TaCo<sub>5</sub>Al<sub>4</sub> in No. 123 (at 12 GPa) was studied in r2SCAN, where its lattice constant a equals 2.747 Å, its lattice constant c equals 14.78 Å, its density equals 8.687 g/cm³, its mean distance to the nearest neighbour equals 2.411 Å, its shortest distance from Al to its first shell of neighbours equals 2.384 Å and its longest distance from Al to its first shell of neighbours equals 2.417 Å.
Within evGW0@r²SCAN, AgInOS in No. 14 (on the lattice of AgGaOS) is found to have a calculated band gap of 1.5 eV.
LiYbCd in No. 187 was studied in MACE-MPA-0 (machine-learned potential), where its volume equals 26 Å³/atom.
WTeO<sub>6</sub> in No. 65 was studied in PBEsol, where its volume equals 15 Å³/atom.
Within PET-MAD-S 1.6 (machine-learned potential), TaMo<sub>6</sub> in No. 139 (remark: without LO-TO splitting) is found to have a top optical phonon of 235 cm-1.
Within PBEsol, Pt<sub>4</sub>Ni<sub>2</sub>Pd<sub>3</sub> in No. 71 is found to have a net moment of 0.4 μB/atom.
Within LDA, Ni<sub>5</sub>Cu<sub>3</sub>In<sub>4</sub> in No. 156 (on the lattice of Ni5Ag3In4) is found to have a density of states within about 0.4 eV of the Fermi level of 0.685 states/eV per atom.
Kr in R-3m (at 8 GPa) was studied in rev-vdW-DF2, where its volume equals 28 Å³/atom.